Crystal, Symmetry, Case, Theory, Result
B2 PdIn, -, "iron-for-palladium substitution, 12.5% Fe doping", DFT-r2SCAN, density of states N(E) averaged over approximately EF ± 0.4 eV 0.334 states/eV per atom; spin polarization near the Fermi level -7.19 %; highest spin magnetic moment among all atomic sites 2.524 Bohr magnetons
Zr2TaNb2Fe, C2/m, -, TPSS, density of states N(E) averaged over approximately EF ± 0.4 eV 0.900 states/eV per atom